r2SCAN gives a rhombohedral RbCrF6(11-20) slab [R-3, #148] (7.5 Å film) (remark: doubtful: it includes the strain energy of another functional's geometry) a γ_surf of 0.1 J/m^2. HSE06 predicts that an orthorhombic UReB4(010) slab [Cmmm, #65] (9.3 Å film) (remark: doubtful: it includes the strain energy of another functional's geometry) has a γ_surf of 2.9 J/m^2. r²SCAN+D3(BJ) predicts that a tetragonal Y4Ag3Zn(110) slab [P4/mmm, #123] (5.0 Å film) (remark: doubtful: it includes the strain energy of another functional's geometry) has a γ_surf of 1.3 J/m^2. PBEsol predicts that a rhombohedral Ba2Au6ZnGa(10-10) slab [R-3m, #166] (7.9 Å film) has a γ_surf of 0.7 J/m^2. optB88-vdW gives a tetragonal In3Ga2As2Sb3(100) slab [I-4m2, #119] (8.7 Å film) (remark: doubtful: it includes the strain energy of another functional's geometry) a γ_surf of 0.5 J/m^2. PBEsol predicts that a trigonal Mo2Ru3Ni(11-20) slab [P3m1, #156] (4.1 Å film) has a γ_surf of 3.0 J/m^2. HSE03 gives an orthorhombic Ru3GaAl2(010) slab [Cmmm, #65] (12.6 Å film) (remark: doubtful: it includes the strain energy of another functional's geometry) a γ_surf of 2.5 J/m^2. r2SCAN predicts that the (100) surface of CaRh2GeP [I4mm] (6.0 Å film) has a γ_surf of 1.4 J/m^2. r2SCAN gives a tetragonal Ti4Pd4Zn(001) slab [I4/mmm, #139] (3.8 Å film) a γ_surf of 1.8 J/m^2. PET-MAD-S 1.6 (machine-learned potential) predicts that an orthorhombic ScTi2Sb(001) slab [Cmcm, #63] (8.0 Å film) has a γ_surf of 1.7 J/m^2. r2SCAN predicts that the (100) surface of LaPdGe2Si [I4mm] (4.4 Å film) has a γ_surf of 0.9 J/m^2. r²SCAN+SOC gives the (11-20) surface of SrHfP2 [R3m] (7.6 Å film) (remark: doubtful: it includes the strain energy of another functional's geometry) a γ_surf of 1.0 J/m^2. SG4 predicts that a cubic Ti3Ga(111) slab [Pm-3m, #221] (9.2 Å film) has a γ_surf of 2.1 J/m^2. r2SCAN gives a tetragonal NiCuIn4(101) slab [P4/mmm, #123] (10.7 Å film) a γ_surf of 0.9 J/m^2. PET-OMat-S (machine-learned potential) predicts that a tetragonal CaNi2Ga2(100) slab [P4/nmm, #129] (6.2 Å film) has a γ_surf of 1.0 J/m^2. optB88-vdW gives a rhombohedral RbBrF2(11-20) slab [R-3m, #166] (9.1 Å film) (remark: doubtful: it includes the strain energy of another functional's geometry) a γ_surf of 0.2 J/m^2.